{"compound": "Au4NF", "space_group": "P-43m", "method": "B3LYP", "calculated minimum direct energy gap [eV]": 1.104}